Formula, Space group, Theory, Bulk elastic modulus [GPa]
B1 Rh3 Sn1, #140, PBEsol, 225
ordered MgSe0.5Te0.5, #122, HSE06, 43
Br1 Ca1 Eu1 P1, #10, MACE-MPA-0 (machine-learned potential), 39
Au1 Ni2 Zn1, #123, r²SCAN, 178
RbCdIrCl6, P312, MACE-MPA-0+D3(BJ) (machine-learned potential), 16
Ca1 Fe1 Mn1 Si2, #119, PBEsol, 116
Au1 N1 Rh1 Sr2, #123, PBEsol, 77
S1 Se4 Te1 Y4, #8, PET-MAD-S 1.6 (machine-learned potential), 41
Pt2Pd3Cu, P4/mmm, r²SCAN, 209
Ir1 N2 Sr2, #139, PET-MAD-S 1.6 (machine-learned potential), 73
Ru1 Si1 Ta1, #62, PET-MAD-S 1.6 (machine-learned potential), 212
Hf5 Pd1 Sb1 Ti1, #25, PET-OMat-S (machine-learned potential), 114